{"compound": "yttrium platinum bismuthide", "space_group": "F-43m", "method": "LDA", "frequency of the lowest Γ-point optical mode (negative values denote imaginary frequencies) [1/cm]": 120.2}
{"compound": "barium tin oxide", "space_group": "Pm-3m", "system": "at 8 GPa", "method": "PBEsol", "remark": "doubtful", "frequency of the lowest Γ-point optical mode (negative values denote imaginary frequencies) [1/cm]": 142.4}